Computed values

a shorted capacitor of polar (Pca21) Hf0.5Zr0.5O2 (111) between Pt(111) electrodes, 6 cation planes thick, ordered alloy, fcc Pt strained to fit the film, abrupt single-domain model, polarization counted from cubic fluorite, with Nb in place of all the outermost cations and 1/2 O added for each outermost cation at its top interface, polarized away from the top interface | RPBE on r2SCAN+rVV10 geometries (remark: the same calculation in HSE06 missed its lab check; an electrode reconstructed) | electron barrier (interface that the polarization points away from) 1.78 eV | electron barrier (interface that the polarization points toward) 2.18 eV | hole barrier (interface that the polarization points away from) 2.32 eV | hole barrier (interface that the polarization points toward) 1.92 eV
a shorted capacitor of tetragonal (P4mm) PbTiO3 (001) on SrO-ended SrRuO3(001) and under Pd(001), 17 cation planes thick, ending in TiO2, cubic perovskite SrRuO3 and fcc Pd strained to fit the film, abrupt single-domain model, polarized away from the top interface | LDA on r2SCAN+rVV10 geometries (remark: the same calculation in HSE06 missed its lab check; carriers spilled into the film in r2SCAN+rVV10, so barriers and fields reflect a pinned band edge, not the interface) | electron barrier (interface that the polarization points away from) 0.74 eV | electron barrier (interface that the polarization points toward) -0.35 eV | hole barrier (interface that the polarization points away from) 0.84 eV | hole barrier (interface that the polarization points toward) 1.93 eV
short-circuited Ir(111)/Hf0.5Zr0.5O2(111)/Ir(111) capacitor with the film in the ferroelectric Pca2_1 phase, 6 cation planes thick, ordered alloy, fcc Ir strained to fit the film, abrupt single-domain model, polarization counted from cubic fluorite, with 1/2 F added for each outermost cation at its top interface, polarized away from the top interface | PBEsol with a finer k-mesh on r2SCAN+rVV10 geometries (remark: the same calculation in HSE06 missed its lab check) | electron barrier (interface that the polarization points away from) 2.04 eV | electron barrier (interface that the polarization points toward) 2.01 eV | hole barrier (interface that the polarization points away from) 1.97 eV | hole barrier (interface that the polarization points toward) 2.00 eV
a shorted capacitor of polar (Pca21) ZrO2 (001) between Cu(111) electrodes, 8 cation planes thick, fcc Cu strained to fit the film, abrupt single-domain model, polarization counted from cubic fluorite | PBEsol on r2SCAN+rVV10 geometries (remark: the same calculation in HSE06 missed its lab check) | electron barrier (interface that the polarization points toward) 2.23 eV | hole barrier (interface that the polarization points toward) 1.61 eV
short-circuited Pt(111)/wurtzite Al0.67Sc0.33N(0001)/Pt(111) capacitor, 8-cation-plane film, zigzag-chain ordered alloy, fcc Pt electrodes strained in-plane to match the film, sharp interfaces, single domain, terminal cation layer at the top interface fully substituted by Sc, P directed away from the top interface | LDA on r2SCAN+rVV10 geometries (remark: the same calculation in HSE06 missed its lab check) | electron barrier (interface that the polarization points away from) 1.91 eV | electron barrier (interface that the polarization points toward) 1.72 eV | hole barrier (interface that the polarization points away from) 0.72 eV | hole barrier (interface that the polarization points toward) 0.91 eV
ferroelectric Pca2_1 Hf0.5Zr0.5O2(001) film sandwiched between Ti-terminated TiN(111) electrodes under short-circuit conditions, 8 cation planes thick, ordered alloy, rock-salt TiN strained to fit the film, abrupt single-domain model, polarization counted from cubic fluorite, with W in place of all the outermost cations and 1 O added for each outermost cation at its top interface, polarized away from the top interface | PBEsol with a finer k-mesh on r2SCAN+rVV10 geometries (remark: the same calculation in HSE06 missed its lab check; the film became distorted at an interface) | electron barrier (interface that the polarization points away from) 1.94 eV | electron barrier (interface that the polarization points toward) 0.27 eV | hole barrier (interface that the polarization points away from) 2.08 eV | hole barrier (interface that the polarization points toward) 3.76 eV
a shorted capacitor of polar (Pca21) HfO2 (001) between Mo(110) electrodes, 8 cation planes thick, bcc Mo strained to fit the film, abrupt single-domain model, polarization counted from cubic fluorite, with 1/2 O added for each outermost cation at its top interface, polarized toward the top interface | PBEsol with a finer k-mesh on r2SCAN+rVV10 geometries (remark: the same calculation in HSE06 missed its lab check) | electron barrier (interface that the polarization points away from) 1.58 eV | electron barrier (interface that the polarization points toward) 1.43 eV | hole barrier (interface that the polarization points away from) 2.79 eV | hole barrier (interface that the polarization points toward) 2.94 eV
metal–ferroelectric–metal stack (P4mm PbZr0.5Ti0.5O3 (001) film, IrAl (001) electrodes with Ir termination, short-circuited), 16 cation planes thick, ending in (Zr,Ti)O2 below and PbO above, ordered alloy, CsCl-type IrAl strained to fit the film, abrupt single-domain model, polarized away from the top interface | RPBE on r2SCAN+rVV10 geometries (remark: the same calculation in HSE06 missed its lab check; the electrode is strained by up to 5.7%; carriers spilled into the film in r2SCAN+rVV10, so barriers and fields reflect a pinned band edge, not the interface) | electron barrier (interface that the polarization points away from) 1.17 eV | electron barrier (interface that the polarization points toward) -0.24 eV | hole barrier (interface that the polarization points away from) 1.34 eV | hole barrier (interface that the polarization points toward) 2.75 eV
wurtzite-phase Al0.86B0.14N (0001) layer between two grounded Si-terminated CoSi2 (111) contacts, thickness 8 cation planes, zigzag-ordered alloy, fluorite-type CoSi2 electrode strained to the film, abrupt single-domain model | LDA on r2SCAN+rVV10 geometries (remark: the same calculation in HSE06 missed its lab check; the electrode is strained by up to 7.1%; an electrode reconstructed) | electron barrier (interface that the polarization points away from) 2.38 eV | electron barrier (interface that the polarization points toward) 2.60 eV | hole barrier (interface that the polarization points away from) 2.20 eV | hole barrier (interface that the polarization points toward) 1.98 eV
shorted metal-ferroelectric-metal structure of Pca2_1 Hf0.5Zr0.5O2(001) with Mo(110) as top and bottom electrodes, film of 8 cation layers, cation-ordered alloy, lattice-matched bcc Mo, sharp interfaces and one domain, cubic fluorite as the P = 0 reference, first metal plane of the top electrode made of Pt, P down, away from the top interface | HSE06 band edges on the r2SCAN+rVV10 line-up (remark: this method missed its lab check; an electrode reconstructed) | electron barrier (interface that the polarization points away from) 2.64 eV | electron barrier (interface that the polarization points toward) 1.92 eV | hole barrier (interface that the polarization points away from) 3.09 eV | hole barrier (interface that the polarization points toward) 3.81 eV
ferroelectric Pca2_1 HfO2(001) film sandwiched between N-terminated HfN(111) electrodes under short-circuit conditions, 8 cation monolayers, rocksalt HfN epitaxially strained to the ferroelectric, atomically sharp interfaces, monodomain, P referenced to the Fm-3m fluorite phase | PBEsol on r2SCAN+rVV10 geometries (remark: the same calculation in HSE06 missed its lab check; the electrode is strained by up to 5.8%; an electrode reconstructed) | electron barrier (interface that the polarization points away from) 2.09 eV | electron barrier (interface that the polarization points toward) 2.41 eV | hole barrier (interface that the polarization points away from) 2.36 eV | hole barrier (interface that the polarization points toward) 2.05 eV
wurtzite-phase Al0.67Sc0.33N (0001) layer between two grounded Ru (0001) contacts, 8 cation planes thick, ordered alloy with zigzag chains of the rarer cation, hcp Ru strained to fit the film, abrupt single-domain model, with 1/3 N added for each outermost cation at its top interface, polarized toward the top interface | PBEsol with a finer k-mesh on r2SCAN+rVV10 geometries (remark: the same calculation in HSE06 missed its lab check) | electron barrier (interface that the polarization points away from) 1.13 eV | electron barrier (interface that the polarization points toward) 1.60 eV | hole barrier (interface that the polarization points away from) 1.71 eV | hole barrier (interface that the polarization points toward) 1.24 eV
a shorted capacitor of wurtzite GaN (0001) between NbO2-ended SrNbO3(001) electrodes, 8 cation planes thick, cubic perovskite SrNbO3 strained to fit the film, single domain | PBEsol on r2SCAN+rVV10 geometries (remark: the same calculation in HSE06 missed its lab check; an interface reacted; sensitive to the k-mesh; in GaN, electron barriers came out too high and hole barriers too low) | electron barrier (interface that the polarization points away from) 0.56 eV | electron barrier (interface that the polarization points toward) 0.76 eV | hole barrier (interface that the polarization points away from) 1.35 eV | hole barrier (interface that the polarization points toward) 1.15 eV
a shorted capacitor of polar (Pca21) Hf0.5Zr0.5O2 (001) between W(110) electrodes, 8 cation planes thick, ordered alloy, bcc W strained to fit the film, abrupt single-domain model, polarization counted from cubic fluorite, with Ti in place of all the outermost cations at its top interface, polarized toward the top interface | PBEsol on r2SCAN+rVV10 geometries (remark: the same calculation in HSE06 missed its lab check) | electron barrier (interface that the polarization points toward) 1.86 eV
a shorted capacitor of polar (Pca21) Hf0.5Zr0.5O2 (111) between Ru(0001) electrodes, 6 cation planes thick, ordered alloy, hcp Ru strained to fit the film, abrupt single-domain model, polarization counted from cubic fluorite, with W in place of the metal of the electrode's first plane at its top interface, polarized toward the top interface | LDA on r2SCAN+rVV10 geometries (remark: the same calculation in HSE06 missed its lab check; the film became distorted at an interface) | electron barrier (interface that the polarization points away from) 1.45 eV | electron barrier (interface that the polarization points toward) 1.01 eV | hole barrier (interface that the polarization points away from) 2.52 eV | hole barrier (interface that the polarization points toward) 2.95 eV
a shorted capacitor of polar (Pca21) Hf0.5Zr0.5O2 (001) between Ta-ended TaN(111) electrodes, 8 cation planes thick, ordered alloy, rock-salt TaN strained to fit the film, abrupt single-domain model, polarization counted from cubic fluorite, with 1/2 O added for each outermost cation at its top interface, polarized away from the top interface | TASK on r2SCAN+rVV10 geometries (remark: the same calculation in HSE06 missed its lab check; an electrode reconstructed) | electron barrier (interface that the polarization points away from) 0.95 eV | electron barrier (interface that the polarization points toward) 2.14 eV | hole barrier (interface that the polarization points away from) 4.42 eV | hole barrier (interface that the polarization points toward) 3.22 eV